{"formula": "aqueous Ge-Ge hydrolysis in SiGe modeled as the Ge(SiH3)2(OH)-GeH3 cluster", "case": "microsolvated by 3 additional waters, in pure water, direct adduct-free channel, not the lowest channel located", "xc": "r2SCAN-D4/SMD//B3LYP-D4", "remark": "this method missed its lab check; the vibrations don't confirm a saddle; ωB97M-V's barriers for Ge and SiGe are far above those from measured etch rates", "free energy of activation ΔG_act (25 °C, max. rise from reactants or any prior minimum) [kJ/mol]": 138.9}
{"formula": "O migration at Rh(110) (toward the bulk)", "case": "1.6 O atoms/nm², from the lowest-energy site within 2.15 Å below the surface to the lowest-energy site at a depth of 2.15–4.3 Å", "xc": "r2SCAN+rVV10 on rescaled rev-vdW-DF2 geometries", "energy barrier for the entire pathway, neglecting zero-point vibrational energy [eV]": 1.35}
{"formula": "Os", "sg": "P63/mmc", "case": "Ga_Os at the (0001) I2 stacking fault", "xc": "PBEsol on r2SCAN geometries", "remark": "not checked against measurements; the reference site may not be converged", "ΔE_seg (site adjacent to the fault plane, nearest position, negative = segregation favored) [eV]": -0.583}
{"formula": "CaAu2", "sg": "Imma", "case": "r2SCAN structure, axes a < b < c", "xc": "HSE06 hybrid DFT", "ballistic conductance per unit area across the (001) plane [×10¹⁵ S/m²]": 0.497, "ballistic conductance per unit area across the (100) plane [×10¹⁵ S/m²]": 0.543, "ballistic conductance per unit area across the (010) plane [×10¹⁵ S/m²]": 0.392, "ballistic conductance per unit area across the (110) plane [×10¹⁵ S/m²]": 0.535, "ballistic conductance per unit area across the (101) plane [×10¹⁵ S/m²]": 0.539, "ballistic conductance per unit area across the (011) plane [×10¹⁵ S/m²]": 0.446}
{"formula": "PtAl", "sg": "P213", "case": "free-standing 0.24 nm thick (100) film, 2 atomic layers, both faces Al/Pt-terminated and cut 0.92 Å above the next Al/Pt layer", "xc": "RPBE on rescaled r2SCAN geometries", "remark": "not checked against measurements", "E − E_bulk per atom at 0 K [eV per atom]": 0.813, "effective surface energy γ_eff at 0 K (excess energy per nominal area) [J m-2]": 1.07}
{"formula": "complex of one oxygen vacancy and 2 additional fluorine atoms near the boundary between an amorphous Al2O3 film and bixbyite-phase In2O3(001)", "case": "distance to interface 1: 7.3 Å, bixbyite In2O3 side", "xc": "HISS", "remark": "one site in one model; shallow levels aren't counted", "most stable charge state from the valence-band maximum to the conduction-band minimum of bixbyite In2O3 [e]": 0.00}
{"formula": "Ni substituting for Al at the Σ5 (210)[001] symmetric tilt grain boundary in NiAl with the CsCl structure", "case": "interface area per antisite atom A = 0.73 nm²", "xc": "r2SCAN meta-GGA", "remark": "not checked against measurements; the host has moments that may be an artifact", "Rice-Wang embrittlement energy per antisite atom, negative if embrittling, antisite atom at the most stable site of either fracture surface [eV]": 0.17, "work-of-separation change per unit area with the antisite atom at its lowest-energy site on either fracture surface [J m-2]": 0.04, "E_seg^FS, antisite from bulk NiAl to its most stable site on either fracture surface (negative = binding) [eV]": -0.17}
{"formula": "In-Ga-Zn oxide (amorphous, 3:1:1 metal atomic ratio)", "case": "In atom (neighbours O at 2.06, 2.08, 2.14, 2.18 and 2.28 Å; nearest metal In at 3.22 Å; 2.65 Å from the defect) at interstitial H (charge +1; as a hydroxyl; nearest metals Ga at 2.5 Å, Zn at 2.6 Å, In at 2.7 Å, In at 2.9 Å and In at 3.1 Å)", "xc": "HSE06 on r2SCAN geometries", "remark": "such values missed their lab check, which had only other elements; a learned potential made the glass", "¹¹⁵In quadrupole coupling C_Q (eQV_zz/h) [MHz]": -301, "electric-field-gradient (EFG) asymmetry η": 0.41}
{"formula": "gaseous IrCp(thf)", "case": "name: (cyclopentadienyl)(tetrahydrofuran)iridium", "xc": "ωB97M-V//ωB97X-D3(BJ)", "remark": "a ground state's spin is unsure", "Ir 5d character of the orbital vacated on vertical ionization [%]": 52, "C 2p character of the orbital vacated on vertical ionization [%]": 41, "proportion of the orbital losing an electron on vertical ionization that is not described by the free atoms' occupied shells [%]": 5, "RMS radius of the orbital vacated by vertical ionization [angstrom]": 1.8}
{"formula": "bilayer of WSSe (Se-W-S from the bottom) on MoSe2 in AbA AbA stacking", "case": "site letters run upward, cations lowercase and anions uppercase, layers constrained to equal in-plane lattice constants", "xc": "HSE06-D3(BJ) on r2SCAN+rVV10 geometries", "remark": "not checked against measurements; sensitive to the layer spacing, which this method didn't relax", "total energy minus that of the AbA BcB stacking sequence [meV per unit cell]": 128.81}
{"formula": "amorphous Si3N4, surface groups: 4.3 NH2/nm² + 4.3 NH/nm²", "case": "reaction [C2H3O2]* + MoO2Cl2 → Cl* + [C2H3O2]MoO2Cl at a full inhibitor layer of acetic acid (bound by AcOH + NH2* → C2H3O2* + NH3; 4.3 per nm²), less one molecule per cell,, surface cell area 1.16 nm²", "xc": "ωB97M-V//r2SCAN+rVV10", "remark": "not checked against measurements; its edge-sharing tetrahedra may be unusually reactive; one patch of a glass that a learned potential made; the slab has a lower form", "reaction energy to the adsorbed products, relative to the separated reactants [eV]": -0.06, "reaction energy from the separated reactants to the separated products [eV]": 0.27}
{"formula": "Ce-doped t-HfO2 (P42/nmc, 6.25% Ce on cation sites)", "case": "lattice-matched to the polar phase's (111) plane under +1% biaxial strain, own minimum-energy orientation, cation disorder from a single Hf30Ce2O64 SQS", "xc": "DFT (PBEsol)", "remark": "the same calculation in r2SCAN+rVV10 missed its lab check; the tetragonal cell is distorted, and is tetragonal only on average", "relative energy with respect to the ferroelectric Pca2_1 film [meV per formula unit]": 52.6}
{"formula": "isolated neutral Ru–Re diatomic system", "case": "lowest-energy electronic solution found, vs. two non-interacting atoms", "xc": "scalar-relativistic ωB97M-V", "remark": "not checked against measurements", "interaction energy ΔE_int at 0.35 Å [eV]": 10939.3, "interaction energy ΔE_int at 0.4 Å [eV]": 7488.8, "interaction energy ΔE_int at 0.45 Å [eV]": 5200.5, "interaction energy ΔE_int at 0.5 Å [eV]": 3665.7, "interaction energy ΔE_int at 0.6 Å [eV]": 1964.2, "interaction energy ΔE_int at 0.7 Å [eV]": 1122.2}
{"formula": "aqueous oxidation of the Si-Ge bond of SiH-Ge at a corner of a ten-atom cage cut from silicon and capped with H, as on a (111) face, with Si elsewhere (a cluster model of SiGe) by H2O2", "case": "microsolvated by 3 additional H2O, c(etchant) = 1 mol/L, oxidation in multiple steps", "xc": "ωB97M-V/SMD//B3LYP-D4", "remark": "this method missed its lab check; the change with temperature is unreliable; ωB97M-V's barriers for Ge and SiGe are far above those from measured etch rates", "free energy of activation ΔG_act (80 °C, max. rise from reactants or any prior minimum) [kJ/mol]": 150.0, "decadic logarithm of the Eyring–Polanyi rate per bond in s⁻¹ at 80 °C with etchant at 1 mol dm⁻³": -9.3}
{"formula": "SiO2/Ge(001)", "case": "Ge atom (bonded to 2 O at 1.76 to 1.78 Å and 2 Ge at 2.47 Å; 0.6 Å into the Ge from the interface) in a stack", "xc": "PBEsol ΔSCF on HSE06 geometries", "remark": "atoms' shifts narrowly missed their lab check; one small model of the interface", "ΔE_B(Ge 2p) referenced to the average line position inside the germanium [eV]": 0.76, "initial-state Ge 2p core-level shift with respect to the average line position in the Ge interior [eV]": 0.15, "final-state term of ΔE_B(Ge 2p) relative to the mean line in the Ge interior [eV]": 0.61}
{"formula": "splitting of a free MnOCl2 molecule into neutral MnOCl and Cl fragments", "xc": "PBE0-D3(BJ)//ωB97X-D3(BJ)", "remark": "not checked against measurements", "D_0 [eV]": 2.83}